amorphous InGaZnO4 (cooled at 3 K/ps), O atom (bonded to 2 In and 1 Ga; 2.64 Å from the defect) at interstitial H (charge +1; as a hydroxyl; nearest metals Ga at 2.3 Å, Ga at 2.6 Å, In at 2.8 Å, In at 3.1 Å and In at 3.1 Å) / r²SCAN (remark: not checked against measurements; a learned potential made the glass; without the cell's charged background, about 0.2 eV higher per unit of positive charge; with the core hole its sign may differ) / O 1s BE shift (initial state only) vs. mean O BE of the defect-free film: 0.11 eV / change in the atom's initial-state O 1s binding energy on introducing the defect: 0.07 eV
m-HfO<sub>2</sub> (-101) slab in vacuum (P21/c, 8 cation layers), in-plane lattice relaxed, with areas as cut, bare / HSE06 on r2SCAN+rVV10 geometries (remark: not checked against measurements; the k-mesh can miss a band edge) / ionisation potential averaged over the two faces: 7.87 eV / EA (average of both surfaces): 2.10 eV / computed energy band gap (counting any surface states): 5.76 eV
pristine Ir(111), N atom (bonded to N, and to Ir of the surface) of intact adsorbed N2O, coverage 0.98 per nm² / r2SCAN ΔSCF on r2SCAN+rVV10 geometries (remark: at best metastable, as a reacted form is lower) / E<sub>B</sub>(N 1s) (E<sub>F</sub> = 0, calibrated to one experimental line): 397.38 eV
orthorhombic YPdSi (Pmmn), r2SCAN structure, axes a < c < b / r²SCAN / Fermi velocity averaged over the Fermi surface: 5.21 ×10⁵ m/s